DFT results

When Rb<sub>3</sub>InI<sub>4</sub> (Cmmm, #65) is calculated with GGA-PBEsol, the calculated smallest direct gap is 2.862 eV.
Experimentally, Cd0.75Hg0.25Te (alloy, F-43m) has an optical gap of 1.03 eV (film, electrodeposited, annealed at 300 C, optical absorption). When HgCd3Te4 (Amm2) is calculated with DD-RSH-CAM, the calculated smallest direct gap is 1.132 eV.
In the lab, Ga2S3 (Cc) at ambient pressure shows a band gap of 2.8 eV. When monoclinic gallium(III) sulfide (pressurized to 2 GPa) is calculated with DFT-LDA, the calculated smallest direct gap is 1.702 eV.
When Mg2ScTaO6 (R3) is calculated with HSE, the calculated smallest direct gap is 6.255 eV.
When LuScO<sub>2</sub>S (P4mm, #99) is calculated with TPSSh, the calculated smallest direct gap is 4.003 eV.
We ran GW (G0W0 from r2SCAN) on Zn5S4Te (R3m) (at 1.5 GPa) and found that its calculated smallest direct gap is 1.457 eV.
We ran GW (G0W0 from HSE06) on SrPbN<sub>2</sub> (I-42d, #122) and found that its calculated smallest direct gap is 1.331 eV.
We ran RS-DDH on KNa<sub>2</sub>SbO<sub>4</sub> (I-42m, #121) (in the unit cell of RbNa<sub>2</sub>SbO<sub>4</sub>) and found that its calculated smallest direct gap is 6.186 eV.